First-principles data

| formula | space group | system | functional | remark | E_form [eV/atom] | experiment |
|---|---|---|---|---|---|---|
| indium aluminum oxide InAlO₃ | Pm3̄m | - | DFT (PBEsol) | - | -1.95 | - |
| lithium tantalum oxide LiTaO₂ | P6₃/mmc | - | vdW-DF-C09 | - | -2.73 | - |
| copper aluminum selenide CuAl₂Se₄ | R3̄m | - | rev-vdW-DF2 | - | -0.61 | - |
| magnesium lead mercury selenide Mg₂PbHg₄Se₇ | R3m | - | PET-OMat-S (machine-learned potential) | - | -0.51 | - |
| vanadium digermanide | Fddd | - | PET-OMAD-S (machine-learned potential) | - | -0.26 | - |
| SnAl₂GeP₄ | Amm2 | ordered Amm2 structure with 100% unlike-atom pairs | PET-MAD-S 1.6 (machine-learned potential) | - | -0.23 | - |
| niobium(IV) sulfide | R3̄m | - | PET-MAD-S 1.6 (machine-learned potential) | doubtful: it includes the strain energy of another functional's geometry | -1.20 | NbS2 (phase not stated): formation enthalpy -356 kJ/mol (298.15 K) |
| Ta3Ir4Al | P4/mmm | - | MACE-MPA-0 (machine-learned potential) | - | -0.70 | - |